Computed values

scandium tungsten indium carbide (Sc<sub>4</sub>W<sub>2</sub>In<sub>3</sub>C<sub>3</sub>) (C2/c, No. 15); r2SCAN meta-GGA; formation enthalpy: -0.6 eV atom⁻¹
AsCaIZn (R-3m, No. 166); r²SCAN+rVV10; valence-band separation E<sub>v1</sub> − E<sub>v2</sub>: 0.00 eV